Simulation summary

compound, case, functional, remark, shortest bond from adsorbate Cl to surface Si [Å]
atomic Cl adsorbed on Si-terminated C54-TiSi2(111) precovered with 4.4 CH3CH(CH3)O per nm², lateral cell area: 1.36 nm², rev-vdW-DF2, the surface itself rearranges; the layer has a lower arrangement that the search missed; the search may have missed a lower arrangement of the layer, 2.21